DFT results

At the WC level, a Na<sub>3</sub>BrI<sub>2</sub>(110) slab (I4/mmm) (12.6 Å film) shows an electron affinity of 2.41 eV.

According to HSE06, Pd<sub>Rh</sub> in LiScRhSb (lithium scandium rhodium antimonide) (F-43m) (1 in 8) (remark: doubtful: it includes the strain energy of another functional's geometry) has an energy of substitution of 1.41 eV.

According to r2SCAN, an AlB2-type TaB<sub>2</sub>(11-20) slab (7.7 Å film) has a ⟨d<sub>NN</sub>⟩ of 1.981 Å, a vertical distance between the film's topmost and bottommost nuclei of 6.210 Å and a shortest interatomic distance d<sub>min</sub> of 1.747 Å.

At the PBEsol level, Pd<sub>3</sub>AgCuAu<sub>3</sub>In<sub>4</sub> (P3m1) shows a volume per atom of 17.0 Å^3/atom.

At the r2SCAN level, Cd substituting for Au in NbAu2 (P6/mmm) (1 in 18) shows an electronic density of states near the Fermi level (within about 0.4 eV) of 0.423 states/eV per atom.

At the WC level, MgHgZn<sub>2</sub>TeSe<sub>3</sub> (Cm) (remark: doubtful: it includes the strain energy of another functional's geometry) shows a ΔE<sub>mix</sub> vs. I-42m MgHgZn<sub>2</sub>Se<sub>4</sub> and I-42m MgHgZn<sub>2</sub>Te<sub>4</sub> of 9.612 meV atom⁻¹.

According to r2SCAN, Li substituting for Mo in 2H-MoS2 (P63/mmc) (1 in 8) (remark: doubtful: the moment doesn't fit the electron count, so bands are partly filled on this k-mesh) has a total magnetization of the cell of 2.188 μ_B and a largest on-site spin moment of 0.305 μ_B.

According to PBEsol, an intermetallic Ta<sub>2</sub>Nb<sub>2</sub>Ru(110) slab (I4/mmm) (4.5 Å film) has a computed band-gap energy of 0.00 eV.

At the PBEsol level, neutral Ga<sub>Mg</sub> in intermetallic Mg<sub>3</sub>Ru<sub>2</sub>Ga<sub>3</sub> (P-62m) (24-atom cell) shows an electronic density of states near the Fermi level (within about 0.4 eV) of 0.487 states/eV per atom.

At the HSE06 level, Cr substituting for V in YVO4 (I41/amd) (1 in 8) (remark: doubtful: it includes the strain energy of another functional's geometry) shows an energy of substitution of 3.45 eV.

At the PBEsol level, B substituting for Zn in LaInZnTe3 (lanthanum indium zinc telluride) (Cmcm) (site fraction 1/6) shows a computed largest energy gap near the Fermi level of 0.713 eV and a computed occupied-unoccupied gap of 0.000 eV.

At the MEAM (force field) level, intermetallic Fe<sub>3</sub>Co<sub>3</sub>Ni (R3m) shows a C<sub>44</sub> of 57.50 GPa, a polycrystalline Poisson's ratio ν (Hill average) of 0.339, a longitudinal sound velocity v<sub>l</sub> (polycrystalline) of 5.797 km/s, a transverse acoustic velocity v<sub>T</sub> in polycrystalline form of 2.864 km/s and a Debye temperature Θ<sub>D</sub> from the average sound velocity of 425.6 K.